Computed values

rhombohedral CdNiBa2 (space group R3m)
functional: r²SCAN
volume: 39 Å³/atom